crystal  theory  remark  vacancy migration barrier along [-111] (W vacancy) [eV]  vacancy migration barrier along [2-57] (W vacancy) [eV]  Em(W_i) along [-111], self-interstitial [eV]  Em(W_i) along [2-57], self-interstitial [eV]
W self-diffusion along the Σ13 (431)[-111] symmetric tilt grain boundary in bcc W  r²SCAN  this method missed its lab check  1.03  1.03  0.73  0.73